First-principles data

Q: What does r2SCAN give for an O vacancy decorated with NH near the interface of amorphous HfO2 on amorphous In3GaZn2O8 (0.5 Å into the amorphous In3GaZn2O8 from interface 1) (remark: one site in one model; this method missed its lab check)?
A: The length of the N-H bond, charge 0 is 1.018 Å, the N-H stretch harmonic vibrational frequency in the 0 charge state is 3444 cm-1, the anharmonic N-H stretch wavenumber, charge state 0 is 3286 cm-1, the harmonic N–deuterium stretch wavenumber, q = 0 is 2516 cm-1 and the anharmonic N–D stretching-mode wavenumber (q = 0) is 2432 cm-1.